Computed values

formula & case & functional & remark & nuclear quadrupole coupling constant C_Q of ¹⁷O [MHz] \\
\hline
a-InGaZnO$_4$ (low density, 4.75 g/cc) & O atom (bonded to 2 In, 1 Ga and 1 Zn; 2.93 Å from the defect) at an O vacancy holding one H (charge -1; as H on metal; the missing O was bonded to 2 In and 1 Zn; nearest metals In at 1.4 Å, In at 2.4 Å, Zn at 2.6 Å, Ga at 3.1 Å and In at 3.7 Å) & HSE06 on r²SCAN geometries & such values missed their lab check; a learned potential made the glass; metals trap two of the electrons, and in HSE06 such forms are almost never as stable as charge +1 & 3.44 \\